Calculated properties

niobium tungsten vanadium sulfide (Nb2WVS8) (Pmm2, orthorhombic) | r2SCAN+D3(BJ)-ATM | density of states within about 0.4 eV of the Fermi level: 0.317 states/eV per atom | largest spin moment on one atom: 1.226 μB
tetragonal ScPt<sub>2</sub>Ag (I4/mmm), hafnium on the scandium site (Hf<sub>Sc</sub>), 1 out of 8 | HSE06 | density of states within about 0.4 eV of the Fermi level: 0.271 states/eV per atom
monoclinic Y<sub>6</sub>ZnSe<sub>5</sub> (C2/m) | PBEsol | density of states within about 0.4 eV of the Fermi level: 0.403 states/eV per atom | shear modulus (Hill average): 44.23 GPa | Young's modulus (Hill average): 111.7 GPa | Poisson's ratio (Hill average): 0.262 | longitudinal speed of sound in a polycrystal: 4.821 km/s | transverse speed of sound in a polycrystal: 2.736 km/s
monoclinic YLu<sub>3</sub>Si<sub>4</sub> (Cm) | BLYP | density of states within about 0.4 eV of the Fermi level: 0.509 states/eV per atom
Sc2IrAl (P4/mmm), neutral Sc-on-Al antisite, 32-atom cell | PBEsol | density of states within about 0.4 eV of the Fermi level: 0.654 states/eV per atom
monoclinic Sr<sub>19</sub>YAg<sub>8</sub>Zn<sub>4</sub> (Cm) | optPBE-vdW | density of states within about 0.4 eV of the Fermi level: 0.859 states/eV per atom
tetragonal Ru<sub>2</sub>NiCu (P4/mmm), neutral copper vacancy (V<sub>Cu</sub>), supercell size: 36 atoms | PBEsol | density of states within about 0.4 eV of the Fermi level: 1.265 states/eV per atom
La3Rh9B2Ge (P-3m1) | mBEEF | density of states within about 0.4 eV of the Fermi level: 0.543 states/eV per atom
YPtAs (P63/mmc), Ca substituting for Y (site 2 of 2), 6.25% Ca | HSE06 | density of states within about 0.4 eV of the Fermi level: 0.172 states/eV per atom
Pd4Zn2SnGe (P4/mmm) | HSEsol | density of states within about 0.4 eV of the Fermi level: 0.305 states/eV per atom
cubic copper(III) fluoride (CuF<sub>3</sub>) (Im-3) | TM | density of states within about 0.4 eV of the Fermi level: 0.384 states/eV per atom
FePd6Zn5 (C2/m), neutral Zn vacancy (next to 8 Pd and 4 Zn), 24-atom cell | PBEsol | density of states within about 0.4 eV of the Fermi level: 0.427 states/eV per atom | spin polarisation near the Fermi level: -44.22 % | net spin moment of the cell: 7.181 μB | largest spin moment on one atom: 3.180 μB
tetragonal Ba<sub>2</sub>Ag<sub>4</sub>SbAs<sub>3</sub> (P-4m2), neutral silver vacancy (V<sub>Ag</sub>) (site 3 of 3), supercell size: 30 atoms | r2SCAN+D3(BJ)-ATM | density of states within about 0.4 eV of the Fermi level: 0.376 states/eV per atom
trigonal Ti<sub>3</sub>TaGa<sub>2</sub>N<sub>2</sub> (P3m1), tungsten on the titanium site (W<sub>Ti</sub>) (site 2 of 3), 1 out of 12 | HSE06 | density of states within about 0.4 eV of the Fermi level: 0.336 states/eV per atom
monoclinic Y<sub>6</sub>Te<sub>3</sub>Se<sub>2</sub> (C2/m), phosphorus on the selenium site (P<sub>Se</sub>), 1 out of 6 | HISS | density of states within about 0.4 eV of the Fermi level: 0.449 states/eV per atom
monoclinic LaPd<sub>5</sub>Ag<sub>2</sub> (C2/m), gold on the palladium site (Au<sub>Pd</sub>) (next to 4 Ag, 2 La and 6 Pd), 1 out of 20 | HISS (remark: doubtful: the average over energy may be far from the value at the Fermi level itself, and can even change the other way) | density of states within about 0.4 eV of the Fermi level: 0.161 states/eV per atom
KOsOBr4, Ba substituting for K in a sheet, 1 in 4 | optB86b-vdW | density of states within about 0.4 eV of the Fermi level: 0.691 states/eV per atom | spin polarisation near the Fermi level: -3.21 % | largest spin moment on one atom: 0.111 μB
monoclinic FePd<sub>2</sub>Pt<sub>2</sub> (Cm) | r²SCAN | density of states within about 0.4 eV of the Fermi level: 0.926 states/eV per atom | spin polarisation near the Fermi level: -37.90 % | shear modulus (Hill average): 66.54 GPa | Young's modulus (Hill average): 180.8 GPa | largest spin moment on one atom: 3.525 μB | energy of mixing from FePt4 and FePd4 in the I4/m structure: -15.23 meV/atom
tetragonal HfNi<sub>9</sub>Si<sub>2</sub> (P4/mmm), neutral hafnium-on-silicon antisite (Hf<sub>Si</sub>), supercell size: 48 atoms | r²SCAN | density of states within about 0.4 eV of the Fermi level: 0.500 states/eV per atom
Zr2Al3 (Fdd2), W substituting for Zr, 1 in 12 | r2SCAN-L | density of states within about 0.4 eV of the Fermi level: 0.471 states/eV per atom
C15 LaCo<sub>2</sub> (Fd-3m) | r²SCAN | density of states within about 0.4 eV of the Fermi level: 0.945 states/eV per atom | highest zone-centre vibration of the computed cell: 211.5 cm⁻¹ | largest spin moment on one atom: 1.189 μB
rhombohedral Ag<sub>3</sub>Au<sub>3</sub>O<sub>4</sub> (R-3m) | SCAN | density of states within about 0.4 eV of the Fermi level: 0.476 states/eV per atom
IrNi7GeSi7 (Pm), Mn substituting for Ni (site 3 of 7), 14.3% Mn | r²SCAN | density of states within about 0.4 eV of the Fermi level: 0.271 states/eV per atom
orthorhombic Ti<sub>2</sub>TaNbC<sub>4</sub> (Pmmm), neutral carbon vacancy (V<sub>C</sub>) (next to 2 Ta and 4 Ti), supercell size: 32 atoms | r²SCAN | density of states within about 0.4 eV of the Fermi level: 0.292 states/eV per atom
trigonal Hf<sub>4</sub>Bi<sub>2</sub>SbP (P-3m1), silver on the antimony site (Ag<sub>Sb</sub>), 1 out of 4 | PBEsol | density of states within about 0.4 eV of the Fermi level: 0.431 states/eV per atom
GdNi2 (Fd-3m), Lu substituting for Gd, 1 in 8 | PBEsol | density of states within about 0.4 eV of the Fermi level: 0.695 states/eV per atom | spin polarisation near the Fermi level: -2.18 % | net spin moment of the cell: 49.46 μB | largest spin moment on one atom: 6.989 μB
tetragonal manganese mononitride, magnesium on the manganese site (Mg<sub>Mn</sub>), 1 out of 16 | r²SCAN | density of states within about 0.4 eV of the Fermi level: 0.284 states/eV per atom | spin polarisation near the Fermi level: 4.36 % | net spin moment of the cell: 4.434 μB | largest spin moment on one atom: 3.466 μB
Y5Si3 (P63/mcm), Ir substituting for Si, 1 in 12 | r²SCAN | density of states within about 0.4 eV of the Fermi level: 0.604 states/eV per atom
sudovikovite (platinum diselenide), beryllium on the platinum site (Be<sub>Pt</sub>), 1 out of 9 | OFR2 | density of states within about 0.4 eV of the Fermi level: 0.258 states/eV per atom
D019 Fe3Ge (P63/mmc), Ni substituting for Ge, 1 in 6 | BEEF-vdW | density of states within about 0.4 eV of the Fermi level: 0.848 states/eV per atom | spin polarisation near the Fermi level: -13.04 % | net spin moment of the cell: 38.33 μB | largest spin moment on one atom: 2.153 μB
trigonal Ta<sub>2</sub>WAlC<sub>2</sub> (P3m1) | WC | density of states within about 0.4 eV of the Fermi level: 0.407 states/eV per atom
rhombohedral tantalum(IV) sulfide (TaS<sub>2</sub>) (R-3m), molybdenum on the tantalum site (Mo<sub>Ta</sub>), 1 out of 8 | HSE06+D3(BJ) | density of states within about 0.4 eV of the Fermi level: 0.381 states/eV per atom